[PBEsol on HSE06 geometries] alpha-Al2O3 [R-3c, No. 167], complex formed by a Zn-for-Al substitution and a Si-for-Al substitution, charge -1, spin 1/2, about C1 symmetry, nucleus: O with 3 Al at 1.79 to 1.91 Å, 2.36 Å from the atom with the most spin (remark: this charge is never the stable one): isotropic ¹⁷O HFCC = -105 MHz, anisotropic ¹⁷O hyperfine coupling constant b (A∥ = a + 2b) = -12.3 MHz, C_Q(¹⁷O) = 2.23 MHz, Voronoi spin population of the atom = 0.095 electrons
[HSE] monoclinic HfO2, Lu-for-Hf substitution, charge +1, spin 1, about C1 symmetry, nucleus: O with 3 Hf at 2.05 to 2.15 Å, 2.66 Å from the atom with the most spin (remark: a lower, rearranged state exists): isotropic ¹⁷O HFCC = -5.26 MHz, anisotropic ¹⁷O hyperfine coupling constant b (A∥ = a + 2b) = -5.57 MHz, Voronoi spin population of the atom = 0.065 electrons, PAW-sphere s spin population of the atom = 0.002 electrons, spin-up minus spin-down p occupation in the atom's PAW sphere = 0.059 electrons
[DD-PBE0 on HSE06 geometries] monoclinic ZrO2 [P21/c], C on O's site next to Ti on Zr's site, charge -1, spin 1/2, on the O site with 4 Zr at a mean 2.21 Å, about C1 symmetry, nucleus: O with 3 Zr at 2.12 to 2.21 Å and 1 Ti at 2.32 Å, 2.57 Å from the atom with the most spin (remark: this charge is never the stable one): isotropic ¹⁷O HFCC = -22.2 MHz, anisotropic ¹⁷O hyperfine coupling constant b (A∥ = a + 2b) = -9.63 MHz, C_Q(¹⁷O) = -1.27 MHz, Voronoi spin population of the atom = 0.060 electrons